DFT results

* PbZnSeTe (R3m), with the lattice vectors of HgZnSeTe: HSE06 calculated band gap 1.06 eV
* D022 VAl3, +1.6% uniaxial deformation along [100]: HSE06 lowest optical phonon at the zone centre (negative if imaginary) 225.7 cm⁻¹
* LuRhAu2 (P4/mmm): HISS bulk modulus 151 GPa
* cadmium tin selenide Cd4SnSe5 (Imm2): HSE06 energy of formation -0.62 eV/atom
* magnesium calcium oxide MgCaO2 (R-3m), with the lattice vectors of MgCdO2: LDA+U lowest optical phonon at the zone centre (negative if imaginary) 227.1 cm⁻¹, mean electronic relative permittivity 3.633, long-wavelength refractive index (mean over directions) 1.906, birefringence (extraordinary less ordinary index) 0.005
* Hf2NS (P63/mmc): WC energy of formation -1.66 eV/atom
* intermetallic BaNa2Y (P4/mmm), with the lattice vectors of BaCa2Y: HSE03 calculated band gap 0.00 eV
* GaAl3N2P2 (P3m1), +3% biaxial strain in the (0001) plane: MACE-MPA-0 (machine-learned potential) lowest optical phonon at the zone centre (negative if imaginary) 88.72 cm⁻¹